formula, symmetry, system, lab value, method, remark, result
Ba2SnTe3, C2/c, -, -, HSE06, -, computed electronic band gap 2.28 eV
In4S3Se3, "Cm, no. 8", "neutral Va(In) defect (site 3 of 4), 30-atom simulation cell", -, PBEsol, -, M_tot per cell 1 Bohr magnetons; highest spin moment of any atom 0.340 Bohr magnetons
LuWO4Cl, "P-1, no. 2", "Te(Cl) defect, sublattice concentration 1/4", -, HISS, doubtful, computed largest gap near EF 2.157 eV
Hf3S2SeTe3, -, "neutral Va(S) defect in a sheet, 36-atom simulation cell", -, r2SCAN+D3(BJ), doubtful, M_tot per cell 0.500 Bohr magnetons; highest spin moment of any atom 0.032 Bohr magnetons
Sc2Ni9Ga, P4/mmm, -, -, PBEsol, -, mean density of states in a window of roughly ±0.4 eV centred on EF 0.962 states/eV per atom; near-EF spin polarization -22.45 %; highest spin moment of any atom 0.316 Bohr magnetons
CuGeAsS, R3m, "P substituting for As, 6.25% P", -, HISS, -, mean density of states in a window of roughly ±0.4 eV centred on EF 0.005 states/eV per atom
TaNbW2, Fm-3m, "(110) surface, 9.1 Å film", -, r2SCAN+SOC, -, E_vac − EF 4.79 eV
SrYCuS3, "P21/m, no. 11", "neutral Va(Y) defect, 36-atom simulation cell", -, r2SCAN, -, computed largest gap near EF 1.531 eV; computed ε(lowest unoccupied) − ε(highest occupied) 0.000 eV
Tl2SeCl2Br4, "I4/m, no. 87", "(101) surface plane, d_slab = 17.4 Å", -, PBEsol, -, mean nearest-neighbor separation 2.657 Å; z_max − z_min of the slab's atomic positions 14.82 Å; smallest interatomic separation 2.375 Å
ytterbium dibromide, "Pnnm, no. 58", "(001) surface plane, d_slab = 10.6 Å", -, sX-LDA, 4f levels left out, computed electronic band gap 4.90 eV
Sc4CN, "P2/m, no. 10", "neutral C(N) defect, 24-atom host supercell, chemical potentials taken from the elemental phases", -, HSE06, doubtful: it includes the strain energy of another functional's geometry, E_form 2.42 eV
CaPtGa5, P4/mmm, "Cd substituting for Ga (12-fold site), 1 in 20", -, PBEsol, -, energy of substitution 0.15 eV
Ca6GaAl, I4/mmm, -, -, MACE-MPA-0 (machine-learned potential), -, Hill-averaged shear modulus GH 15.55 GPa; Young's modulus (Voigt–Reuss–Hill average) 37.62 GPa; C11 42.16 GPa; C12 9.82 GPa; C13 15.88 GPa; C33 28.19 GPa
Nb9Bi2S16, Cm, close pair, -, r2SCAN+D3(BJ), -, mean density of states in a window of roughly ±0.4 eV centred on EF 0.459 states/eV per atom; E(pair) − E(isolated defects) 0.032 eV
ScAgZn2, Fm-3m, "neutral Sc vacancy, 32-atom cell, from the pure elements", -, PET-OMAD-S (machine-learned potential), -, E_form 1.28 eV
Sn4S6SeTe, "P3m1, no. 156", "Sb(Sn) defect (site 4 of 4), sublattice concentration 1/16", -, rVV10, -, energy of substitution 0.81 eV
K3Na3AsP2H3, R3, -, -, PBEsol, -, mean atomic volume 22.9 A^3/atom
ZrCoSi, "P21/m, no. 11", -, -, r2SCAN, -, mean density of states in a window of roughly ±0.4 eV centred on EF 0.646 states/eV per atom
Pt2In3, "P-3m1, no. 164", "Fe(In) defect (6-fold site), sublattice concentration 1/18", -, PBEsol, -, mean density of states in a window of roughly ±0.4 eV centred on EF 0.333 states/eV per atom; near-EF spin polarization -26.02 %; M_tot per cell 3.643 Bohr magnetons; highest spin moment of any atom 3.215 Bohr magnetons
BaMg2Zn2Ge2, "R-3m, no. 166", "(11-20) surface plane, d_slab = 11.2 Å", -, HISS, -, computed electronic band gap 0.00 eV
HfPd2In, P4/mmm, -, -, r2SCAN, -, a-axis length 3.366 Å; cell parameter along the c axis 6.390 Å
uranium dodecaboride, "Fm-3m, no. 225", -, formation enthalpy -433.2 kJ/mol (298 K), PBEsol, -, E_form -0.27 eV atom⁻¹
VHg2Ga, P4/mmm, -, -, PET-OMat-S (machine-learned potential), -, C44 28.82 GPa; Poisson's ratio (Voigt–Reuss–Hill average) 0.324; longitudinal wave velocity of the polycrystalline aggregate 2.749 km s⁻¹; transverse acoustic velocity vT in polycrystalline form 1.404 km s⁻¹; θD from the mean sound velocity 176.9 K
CuInSn, "R-3m, no. 166", -, -, PBEsol, -, mean density of states in a window of roughly ±0.2 eV centred on EF 0.378 states/eV per atom